[r²SCAN] GeNb2O6 [Cc]: electron mass (along b) = 2.2 m_e, electron mass (at 10° from the normal to the ab plane) = 2.4 m_e, electron mass (at 10° from a) = 6.7 m_e
[r²SCAN] Tl₂Ba₃UO₉ [P3̄m1, no. 164]: electron mass (along c) = 40 m_e